Computed values

According to ωB97M-V//r2SCAN+rVV10, pyrrolidine adsorbed on α-cristobalite SiO2(101) with 4.9 single silanols per nm² (coverage 0.61 per nm², intact) (remark: the same calculation in r2SCAN+rVV10 missed its lab check) has an adsorption energy (negative if bound) of -0.92 eV.
At the HSE06-D3//r2SCAN+rVV10 level, AlCl3 adsorbed on bare wurtzite ZnO(10-10) (coverage 0.75 per nm², intact) (remark: not checked against measurements; counts from the monomer, though the vapour can be largely dimers) shows an adsorption energy (negative if bound) of -3.89 eV.
According to r2SCAN+rVV10, 3-hexyne adsorbed on hydroxylated α-Al2O3(0001), with 15.3 bridging OH per nm² (adsorbed without dissociation, 0.73/nm²) (remark: not checked against measurements) has an adsorption energy (negative if bound) of -0.77 eV.
At the RPBE-D3//r2SCAN+rVV10 level, BuSH adsorbed on hydroxylated monoclinic HfO2(-111), with 2.3 terminal OH and 2.3 bridging OH per nm² (adsorbed without dissociation, 0.76/nm²) (remark: not checked against measurements) shows an adsorption energy (negative if bound) of -1.09 eV.
According to ωB97M-V//r2SCAN+rVV10, Hf(OiPr)4 adsorbed on 4H-SiC(0001), with one OH on each top Si atom (adsorbed without dissociation, 0.56/nm²) (remark: not checked against measurements; an idealized termination; counts from the monomer, though the vapour can be largely dimers) has an adsorption energy (negative if bound) of -1.40 eV.
At the RPBE//rev-vdW-DF2 level, an adsorbed Cl atom on the Si-terminated PtSi(011) surface (axes b < a < c) (remark: the same calculation in rev-vdW-DF2 missed its lab check) shows an adsorption energy E<sub>ads</sub> (negative = bound) of -3.49 eV and an energy of formation from HCl(g) and H<sub>2</sub>(g) of -1.28 eV.
At the ωB97M-V//r2SCAN+rVV10 level, O atom adsorbed on an otherwise clean β-Si<sub>3</sub>N<sub>4</sub>(10-10) slab (adsorbate loading of 0.76 per nm²) (remark: not checked against measurements; a bond of the surface opens) shows an adsorption energy (negative if bound) of -5.78 eV and an adsorption energy using one-half the total energy of free O<sub>2</sub> as the zero of -3.11 eV.
According to vdW-DF2, BH3 adsorbed on Ir(111), with a quarter layer of O in fcc hollows (2×2) (coverage 0.98 per nm², intact) (remark: not checked against measurements; counts from the monomer, though the vapour can be largely dimers; at best metastable, as a reacted form is lower in r2SCAN+rVV10) has an adsorption energy (negative if bound) of -0.54 eV.
At the rev-vdW-DF2 level, NH3 adsorbed on Mo(321) (remark: this method missed its lab check) shows an adsorption energy E<sub>ads</sub> (negative = bound) of -1.19 eV.
At the ωB97M-V//r2SCAN+rVV10 level, CH<sub>4</sub> adsorption on clean Ia-3 In<sub>2</sub>O<sub>3</sub>(111) (adsorbed without dissociation, 0.56/nm²) shows an adsorption energy (negative if bound) of -0.32 eV.
At the r2SCAN+rVV10 level, HF adsorbed on chlorinated rutile TiO2(110), with 2.6 terminal Cl and 2.6 bridging Cl per nm² (coverage 0.87 per nm², intact) (remark: not checked against measurements; depends on the slab's thickness) shows an adsorption energy (negative if bound) of -1.00 eV.
According to rev-vdW-DF2, CO on the mixed nitrogen/titanium-terminated TiN (100) surface (remark: this method missed its lab check) has an adsorption energy E<sub>ads</sub> (negative = bound) of -0.85 eV and a ΔE<sub>form</sub> with CH<sub>4</sub>, H<sub>2</sub>O and H<sub>2</sub> gases as the energy reference of 1.90 eV.
At the rev-vdW-DF2 level, HCHO adsorbed on the Co(0001) surface (remark: this method missed its lab check) shows an adsorption energy E<sub>ads</sub> (negative = bound) of -1.11 eV and a ΔE<sub>form</sub> with CH<sub>4</sub>, H<sub>2</sub>O and H<sub>2</sub> gases as the energy reference of 1.23 eV.
According to rev-vdW-DF2//r2SCAN+rVV10, BuPO3H2 adsorbed on Si(100)-(2×1), with one OH and one H on each dimer, and every OH on the same side of the row (adsorbed without dissociation, 0.42/nm²) (remark: not checked against measurements) has an adsorption energy (negative if bound) of -1.13 eV.
At the rev-vdW-DF2//r2SCAN+rVV10 level, HCOOH adsorbed on the clean m-ZrO<sub>2</sub>(-111) surface (adsorbed without dissociation, 0.75/nm²) (remark: at best metastable, as a reacted form is lower in r2SCAN+rVV10) shows an adsorption energy (negative if bound) of -1.22 eV.
According to r2SCAN+rVV10//rev-vdW-DF2, RuCl3/Ru(0001) (remark: the same calculation in rev-vdW-DF2 missed its lab check; some starts fell apart, so it may be short-lived) has an adsorption energy E<sub>ads</sub> (negative = bound) of -5.27 eV and an E<sub>form</sub> (ref. Ru(s), HCl(g), H<sub>2</sub>(g)) of -2.92 eV.
According to vdW-DF2, OH adsorbed on the clean W(110) surface (adsorbed without dissociation, 0.88/nm²) (remark: the same calculation in r2SCAN+rVV10 missed its lab check) has an adsorption energy (negative if bound) of -3.94 eV.
According to RPBE//rev-vdW-DF2, AlH2(dmap) adsorbed on Cu(111) (dmap: 1-dimethylamino-2-propoxide) (remark: the same calculation in rev-vdW-DF2 missed its lab check; some starts fell apart, so it may be short-lived) has an adsorption energy E<sub>ads</sub> (negative = bound) of -0.57 eV and a ΔE<sub>form</sub>, energy zero set by solid Al and CH<sub>4</sub>, H<sub>2</sub>O, NH<sub>3</sub> and H<sub>2</sub> gases of 4.53 eV.